Formula	Space group	System	Functional	Remark	Result
Bi2As4Se6Te3	-	sheet	r2SCAN	-	theoretical electronic band gap 0.87 eV
ordered Ta0.5Nb0.5B	#166	-	rSCAN	doubtful: it includes the strain energy of another functional's geometry	E_form -0.70 eV atom⁻¹